Calculations on Sr2IrAl2 (R-3m) with r2SCAN yield a magnetic polarization J of 0.038 T and a spin polarization at E_F of 31 %.

Calculations on Cu9V4O18Cl2 (No. 2) with r2SCAN yield a magnetic polarization J of 0.079 T.

Calculations on AcCrGeO6 (No. 163) with r2SCAN+U yield a magnetic polarization J of 0.10 T.

Calculations on La4CuMn3O12 (P-1) with r2SCAN+U yield a magnetic polarization J of 0.49 T and a spin polarization at E_F of 100 %.

Calculations on VFeZn (No. 156) with r2SCAN yield a magnetic polarization J of 0.33 T and a spin polarization at E_F of 64 %.

Calculations on CuPtAsO6 (P-31c) with r2SCAN yield a magnetic polarization J of 0.26 T and a spin polarization at E_F of -95 %.

With r2SCAN, we obtain for V3Mo3Al2 (No. 155) a magnetic polarization J of 0.11 T and a spin polarization at E_F of -42 %.

Calculations on K4Pu3SbTe8 (No. 166) with r2SCAN+rVV10 yield a magnetic polarization J of 0.30 T.

Calculations on Mn(SO4)2 (manganese(IV) sulfate) (No. 146) with r2SCAN+U yield a magnetic polarization J of 0.26 T.

With r2SCAN, we obtain for CoNiPd2 (No. 123) a magnetic polarization J of 0.80 T and a spin polarization at E_F of -79 %.

Calculations on Na2Fe(SO4)2·4H2O (P21/c) with r2SCAN+U yield a magnetic polarization J of 0.19 T.

With r2SCAN+rVV10, we obtain for Cs3LiU2S6 (No. 12) a magnetic polarization J of 0.14 T and a spin polarization at E_F of 100 %.

Calculations on Ca2FeIr3Ga4 (P-4m2) with r2SCAN yield a magnetic polarization J of 0.16 T and a spin polarization at E_F of -13 %.

With r2SCAN+U+rVV10, we obtain for TlMnPdCl6 (No. 1) a magnetic polarization J of 0.19 T.

With r2SCAN, we obtain for NiIr2Pt (I-4m2) a magnetic polarization J of 0.22 T and a spin polarization at E_F of -17 %.

Calculations on RuICl2 (Cmcm) with r2SCAN+rVV10 yield a magnetic polarization J of 0.029 T and a spin polarization at E_F of -39 %.

With r2SCAN+rVV10, we obtain for Rb2YUS4 (No. 10) a magnetic polarization J of 0.16 T and a spin polarization at E_F of 100 %.

With r2SCAN, we obtain for Ni6GaAs (P4/mmm) a magnetic polarization J of 0.060 T and a spin polarization at E_F of -50 %.

Calculations on Cs3Nb2OCl10 (I4/mmm) with r2SCAN+rVV10 yield a magnetic polarization J of 0.024 T.

With r2SCAN, we obtain for V6Ga5 (No. 194) a magnetic polarization J of 0.031 T and a spin polarization at E_F of -13 %.

With r2SCAN, we obtain for La4CTe (No. 15) a magnetic polarization J of 0.059 T and a spin polarization at E_F of -21 %.

With r2SCAN+rVV10, we obtain for CsZnUS3 (No. 63) a magnetic polarization J of 0.21 T.

With r2SCAN, we obtain for La2AgSi (No. 11) a magnetic polarization J of 0.091 T and a spin polarization at E_F of 36 %.

With r2SCAN+rVV10, we obtain for Na3PuSb2Te6 (No. 12) a magnetic polarization J of 0.15 T.